| formula | space group | functional | result |
|---|---|---|---|
| O2 V1 | Pbcn, no. 60 | SCAN+rVV10 | magnetic moment 0.33 μB/atom |
| Ta6FeSb2 | P-62m | DFT-PBEsol | lattice constant a 7.321 Å; lattice constant c 3.416 Å; density 14.51 g/cm³; mean distance to the nearest neighbour 2.667 Å |
| Mo1 Pt3 Ti4 | P4/mmm, no. 123 | DFT (r2SCAN) | formation energy -0.77 eV/atom |
| Sc2MnNi3 | Cmmm | MS-B86bl | computed band gap 0.00 eV |